crystal & system & method & remark & binding energy against the free atom (positive if bound) [eV] \\
\hline
a single Nb adatom on bare wurtzite ZnO(10-10) & unreacted with the surface & rev-vdW-DF2 & the same calculation in r2SCAN+rVV10 missed its lab check; rests on an intact structure that is metastable against reacting with the surface; the program warned about an electronic state & 4.01 \\
single Nb adatom on the bare W termination of WC(0001) & unreacted with the surface & r2SCAN+rVV10 & this method missed its lab check & 5.79 \\